{"formula": "Ti3CN2", "sg": "Immm, No. 71", "case": "-1.2% biaxial strain parallel to (010)", "xc": "r²SCAN", "atomic volume [Å³/atom]": 9.5}
{"formula": "ordered Hf0.5Ti0.5I4", "sg": "P2, No. 3", "xc": "PBE+D3(BJ)", "unit-cell edge length a [Å]": 6.889, "cell parameter along the b axis [Å]": 8.236, "c [Å]": 7.051, "D_calc [g cm⁻³]": 5.422, "mean nearest-neighbour distance [Å]": 2.708, "conventional unit cell angle β [degrees]": 108.1}